Simulation summary

[PBE] GeSc2SeTe3 in Imm2: density = 5.274 g/cm³, mean distance to the nearest neighbour = 2.780 Å, lattice constant a = 5.810 Å, lattice constant b = 5.892 Å, lattice constant c = 11.48 Å, mean distance from the Sc site to its first shell of neighbours = 2.897 Å
[PBEsol] InGa2N3 in P3m1: density = 6.464 g/cm³, mean distance to the nearest neighbour = 1.969 Å, lattice constant a = 3.289 Å, lattice constant c = 8.125 Å, mean distance from the N site to its 4 nearest neighbours = 2.022 Å
[PBE] MoTi2VO8 in Cmm2: density = 4.755 g/cm³, mean distance to the nearest neighbour = 1.913 Å, lattice constant a = 6.575 Å, lattice constant b = 6.619 Å, lattice constant c = 5.948 Å, mean distance from the Mo site to its 6 nearest neighbours = 1.988 Å
[rev-vdW-DF2] TaWS4 in P-6m2: density = 7.318 g/cm³, mean distance to the nearest neighbour = 2.445 Å, lattice constant a = 3.245 Å, lattice constant c = 12.27 Å, mean distance from the S site to its 3 nearest neighbours = 2.445 Å
[PBE] VNbC2 in Fd-3m: density = 6.857 g/cm³, mean distance to the nearest neighbour = 2.145 Å, lattice constant a = 8.664 Å
[PBEsol] TaTiSi2 in R-3m: density = 7.253 g/cm³, mean distance to the nearest neighbour = 2.526 Å, lattice constant a = 3.573 Å, lattice constant c = 17.70 Å, mean distance from the Ta site to its 6 nearest neighbours = 2.558 Å
[r2SCAN] ZrTaB2 in P4/mmm: density = 9.223 g/cm³, mean distance to the nearest neighbour = 2.364 Å, lattice constant a = 3.345 Å, lattice constant c = 4.728 Å, mean distance from the B site to its 6 nearest neighbours = 2.365 Å
[PBEsol] Fe2Sn in Cmmm: density = 9.141 g/cm³, mean distance to the nearest neighbour = 2.463 Å, lattice constant a = 4.012 Å, lattice constant b = 7.088 Å, lattice constant c = 2.943 Å, mean distance from the Sn site to its 14 nearest neighbours = 2.790 Å
[rev-vdW-DF2] MgZnO2 in P4mm: density = 3.278 g/cm³, mean distance to the nearest neighbour = 2.000 Å, lattice constant a = 3.999 Å, lattice constant c = 3.854 Å, mean distance from the Zn site to its 4 nearest neighbours = 2.000 Å
[PBE] LaIr2 in Fd-3m, -1.5% biaxial strain in the (001) plane: density = 15.21 g/cm³, mean distance to the nearest neighbour = 2.852 Å, shortest distance from Ir to its first shell of neighbours = 2.694 Å, longest distance from Ir to its first shell of neighbours = 2.739 Å, strain normal to the (001) plane = 1.775 %
[PBEsol] Y2Al3N5 in Immm: density = 4.953 g/cm³, mean distance to the nearest neighbour = 2.125 Å, lattice constant a = 3.090 Å, lattice constant b = 4.588 Å, lattice constant c = 15.55 Å, mean distance from the Al site to its 6 nearest neighbours = 2.188 Å
[r2SCAN] titanium orthosilicate in P321: density = 2.099 g/cm³, mean distance to the nearest neighbour = 1.694 Å, lattice constant a = 5.249 Å, lattice constant c = 9.280 Å, mean distance from the Ti site to its 4 nearest neighbours = 1.807 Å
[PBE] ZnPdO2 in Pmna: density = 6.728 g/cm³, mean distance to the nearest neighbour = 2.034 Å, lattice constant a = 5.374 Å, lattice constant b = 4.292 Å, lattice constant c = 4.362 Å, mean distance from the Zn site to its 4 nearest neighbours = 2.041 Å
[PBEsol] Zr2CSi in R-3m: density = 5.860 g/cm³, mean distance to the nearest neighbour = 2.424 Å, lattice constant a = 3.306 Å, lattice constant c = 19.99 Å, mean distance from the Zr site to its 3 nearest neighbours = 2.298 Å
[PBE] sodium telluride in Pnma: density = 3.207 g/cm³, mean distance to the nearest neighbour = 3.123 Å, lattice constant a = 7.961 Å, lattice constant b = 4.808 Å, lattice constant c = 9.393 Å, shortest distance from Na to another atom = 3.073 Å [experimental value: Na2Te (Fm-3m): density = 2.9 g/cm³]
[PBE] L12 ScAl3 in Pm-3m, -1.5% biaxial strain in the (001) plane: density = 3.091 g/cm³, mean distance to the nearest neighbour = 2.860 Å, shortest distance from Sc to its first shell of neighbours = 2.860 Å, longest distance from Sc to its first shell of neighbours = 2.892 Å, strain normal to the (001) plane = 0.706 % [experimental value: unstrained ScAl3 (Pm-3m): density = 3.032 g/cm³ (X-ray density)]
[PBE] LaY in R-3m: density = 5.486 g/cm³, mean distance to the nearest neighbour = 3.627 Å, lattice constant a = 3.680 Å, lattice constant c = 17.64 Å, mean distance from the La site to its 12 nearest neighbours = 3.654 Å
[PBE] MoW5 in Cmmm: density = 17.50 g/cm³, mean distance to the nearest neighbour = 2.751 Å, lattice constant a = 3.178 Å, lattice constant b = 13.49 Å, lattice constant c = 4.495 Å, mean distance from the Mo site to its 8 nearest neighbours = 2.752 Å
[PBEsol] Nb2Zr2TiN5 in R-3m: density = 7.515 g/cm³, mean distance to the nearest neighbour = 2.193 Å, lattice constant a = 3.117 Å, lattice constant c = 38.30 Å, mean distance from the Nb site to its 6 nearest neighbours = 2.202 Å
[PBEsol] BaCaGe2O6 in P4/mmm: density = 6.171 g/cm³, mean distance to the nearest neighbour = 2.053 Å, lattice constant a = 3.839 Å, lattice constant c = 7.644 Å, mean distance from the Ge site to its 6 nearest neighbours = 1.917 Å
[PBEsol] Mn2Fe3Co7 in Fmmm (remark: doubtful): density = 9.214 g/cm³, mean distance to the nearest neighbour = 2.433 Å, lattice constant a = 4.911 Å, lattice constant b = 6.881 Å, lattice constant c = 14.72 Å, mean distance from the Co site to its 12 nearest neighbours = 2.447 Å
[r2SCAN] potassium calcium iodide in P4/mbm: density = 3.477 g/cm³, mean distance to the nearest neighbour = 3.230 Å, lattice constant a = 8.417 Å, lattice constant c = 6.201 Å, mean distance from the Ca site to its 6 nearest neighbours = 3.107 Å [experimental value: KCaI3 (Cmcm): density = 3.81 g/cm³]
[PBEsol] SiGa in I-4m2: density = 4.913 g/cm³, mean distance to the nearest neighbour = 2.577 Å, lattice constant a = 4.978 Å, lattice constant c = 2.668 Å, mean distance from the Ga site to its 6 nearest neighbours = 2.607 Å
[PBE] FePtB2 in Amm2: density = 11.94 g/cm³, mean distance to the nearest neighbour = 2.027 Å, lattice constant a = 3.174 Å, lattice constant b = 3.156 Å, lattice constant c = 7.570 Å, mean distance from the Pt site to its 7 nearest neighbours = 2.287 Å